{"compound": "isolated Ca⁰–Hf⁰ atom pair", "system": "lowest state found, head-on (180° c.m. scattering), c.m. energies", "method": "scalar-relativistic ωB97M-V", "remark": "not checked against measurements; lacks spin-orbit coupling, which matters here", "minimum interatomic separation R_min in a collision at 1 eV [Å]": 2.419, "minimum interatomic separation R_min in a collision at 3 eV [Å]": 2.028, "minimum interatomic separation R_min in a collision at 10 eV [Å]": 1.678, "minimum interatomic separation R_min in a collision at 30 eV [Å]": 1.386, "minimum interatomic separation R_min in a collision at 100 eV [Å]": 1.083}
{"compound": "isolated C⁰–Br⁰ atom pair", "system": "lowest state found, head-on (180° c.m. scattering), c.m. energies", "method": "scalar-relativistic MP2", "remark": "not checked against measurements", "minimum interatomic separation R_min in a collision at 1000 eV [Å]": 0.3808, "minimum interatomic separation R_min in a collision at 3000 eV [Å]": 0.2336}
{"compound": "isolated Be⁰–Y⁰ atom pair", "system": "lowest state found, head-on (180° c.m. scattering), c.m. energies", "method": "scalar-relativistic LDA", "remark": "not checked against measurements", "minimum interatomic separation R_min in a collision at 1000 eV [Å]": 0.3462, "minimum interatomic separation R_min in a collision at 3000 eV [Å]": 0.2033}
{"compound": "isolated Kr⁰–Mo⁰ atom pair", "system": "lowest state found, head-on (180° c.m. scattering), c.m. energies", "method": "scalar-relativistic LDA", "remark": "not checked against measurements", "minimum interatomic separation R_min in a collision at 1 eV [Å]": 2.313, "minimum interatomic separation R_min in a collision at 3 eV [Å]": 2.015, "minimum interatomic separation R_min in a collision at 10 eV [Å]": 1.717, "minimum interatomic separation R_min in a collision at 30 eV [Å]": 1.451, "minimum interatomic separation R_min in a collision at 100 eV [Å]": 1.153, "minimum interatomic separation R_min in a collision at 300 eV [Å]": 0.896}
{"compound": "isolated Li⁰–Ti⁰ atom pair", "system": "lowest state found, head-on (180° c.m. scattering), c.m. energies", "method": "scalar-relativistic Hartree-Fock", "remark": "not checked against measurements", "minimum interatomic separation R_min in a collision at 3 eV [Å]": 1.700, "minimum interatomic separation R_min in a collision at 10 eV [Å]": 1.204, "minimum interatomic separation R_min in a collision at 30 eV [Å]": 0.923, "minimum interatomic separation R_min in a collision at 100 eV [Å]": 0.637, "minimum interatomic separation R_min in a collision at 300 eV [Å]": 0.4204, "minimum interatomic separation R_min in a collision at 1000 eV [Å]": 0.2542}
{"compound": "an isolated pair of neutral Zn and Pb atoms", "system": "lowest electronic state found, head-on collision, by centre-of-mass energy", "method": "scalar-relativistic Hartree-Fock", "remark": "not checked against measurements; lacks spin-orbit coupling, which matters here", "minimum interatomic separation R_min in a collision at 1 eV [Å]": 2.233, "minimum interatomic separation R_min in a collision at 3 eV [Å]": 2.005, "minimum interatomic separation R_min in a collision at 10 eV [Å]": 1.715, "minimum interatomic separation R_min in a collision at 30 eV [Å]": 1.444, "minimum interatomic separation R_min in a collision at 100 eV [Å]": 1.165}
{"compound": "isolated He⁰–Si⁰ atom pair", "system": "lowest state found, head-on (180° c.m. scattering), c.m. energies", "method": "scalar-relativistic LDA", "remark": "not checked against measurements", "minimum interatomic separation R_min in a collision at 1000 eV [Å]": 0.1647, "minimum interatomic separation R_min in a collision at 3000 eV [Å]": 0.0822}
{"compound": "isolated Si⁰–Ta⁰ atom pair", "system": "lowest state found, head-on (180° c.m. scattering), c.m. energies", "method": "scalar-relativistic CCSD(T)", "remark": "not checked against measurements; lacks spin-orbit coupling, which matters here", "minimum interatomic separation R_min in a collision at 10 eV [Å]": 1.533, "minimum interatomic separation R_min in a collision at 100 eV [Å]": 1.038}
{"compound": "an isolated pair of neutral Mg and Cl atoms", "system": "lowest electronic state found, head-on collision, by centre-of-mass energy", "method": "scalar-relativistic Hartree-Fock", "remark": "not checked against measurements", "minimum interatomic separation R_min in a collision at 1000 eV [Å]": 0.4003, "minimum interatomic separation R_min in a collision at 3000 eV [Å]": 0.2419}
{"compound": "isolated O⁰–Rb⁰ atom pair", "system": "lowest state found, head-on (180° c.m. scattering), c.m. energies", "method": "scalar-relativistic PBE0", "remark": "not checked against measurements", "minimum interatomic separation R_min in a collision at 1 eV [Å]": 1.567, "minimum interatomic separation R_min in a collision at 3 eV [Å]": 1.465, "minimum interatomic separation R_min in a collision at 10 eV [Å]": 1.273, "minimum interatomic separation R_min in a collision at 30 eV [Å]": 1.069, "minimum interatomic separation R_min in a collision at 100 eV [Å]": 0.846, "minimum interatomic separation R_min in a collision at 300 eV [Å]": 0.639}
{"compound": "isolated Nb⁰–Ba⁰ atom pair", "system": "lowest state found, head-on (180° c.m. scattering), c.m. energies", "method": "scalar-relativistic LDA", "remark": "not checked against measurements", "minimum interatomic separation R_min in a collision at 1 eV [Å]": 1.997, "minimum interatomic separation R_min in a collision at 3 eV [Å]": 1.907, "minimum interatomic separation R_min in a collision at 10 eV [Å]": 1.737, "minimum interatomic separation R_min in a collision at 30 eV [Å]": 1.518, "minimum interatomic separation R_min in a collision at 100 eV [Å]": 1.238, "minimum interatomic separation R_min in a collision at 300 eV [Å]": 0.971}
{"compound": "an isolated pair of neutral F and Zr atoms", "system": "lowest electronic state found, head-on collision, by centre-of-mass energy", "method": "scalar-relativistic r2SCAN", "remark": "not checked against measurements", "minimum interatomic separation R_min in a collision at 300 eV [Å]": 0.661, "minimum interatomic separation R_min in a collision at 1000 eV [Å]": 0.4495, "minimum interatomic separation R_min in a collision at 3000 eV [Å]": 0.2938}
{"compound": "an isolated pair of neutral Ga and Tc atoms", "system": "lowest electronic state found, head-on collision, by centre-of-mass energy", "method": "scalar-relativistic Hartree-Fock", "remark": "not checked against measurements", "minimum interatomic separation R_min in a collision at 1000 eV [Å]": 0.614, "minimum interatomic separation R_min in a collision at 3000 eV [Å]": 0.4404}
{"compound": "isolated Cr⁰–Ta⁰ atom pair", "system": "lowest state found, head-on (180° c.m. scattering), c.m. energies", "method": "scalar-relativistic PBE0", "remark": "not checked against measurements; lacks spin-orbit coupling, which matters here", "minimum interatomic separation R_min in a collision at 1 eV [Å]": 1.675, "minimum interatomic separation R_min in a collision at 3 eV [Å]": 1.580, "minimum interatomic separation R_min in a collision at 10 eV [Å]": 1.418, "minimum interatomic separation R_min in a collision at 30 eV [Å]": 1.247, "minimum interatomic separation R_min in a collision at 100 eV [Å]": 1.033}
{"compound": "an isolated pair of neutral K and Tc atoms", "system": "lowest electronic state found, head-on collision, by centre-of-mass energy", "method": "scalar-relativistic Hartree-Fock", "remark": "not checked against measurements", "minimum interatomic separation R_min in a collision at 3 eV [Å]": 2.212, "minimum interatomic separation R_min in a collision at 10 eV [Å]": 1.727, "minimum interatomic separation R_min in a collision at 30 eV [Å]": 1.384, "minimum interatomic separation R_min in a collision at 100 eV [Å]": 1.056, "minimum interatomic separation R_min in a collision at 300 eV [Å]": 0.811, "minimum interatomic separation R_min in a collision at 1000 eV [Å]": 0.569}
{"compound": "an isolated pair of neutral Au and Bi atoms", "system": "lowest electronic state found, head-on collision, by centre-of-mass energy", "method": "scalar-relativistic PBE0", "remark": "not checked against measurements; lacks spin-orbit coupling, which matters here", "minimum interatomic separation R_min in a collision at 1 eV [Å]": 2.070, "minimum interatomic separation R_min in a collision at 3 eV [Å]": 1.980, "minimum interatomic separation R_min in a collision at 10 eV [Å]": 1.807, "minimum interatomic separation R_min in a collision at 30 eV [Å]": 1.593, "minimum interatomic separation R_min in a collision at 100 eV [Å]": 1.327}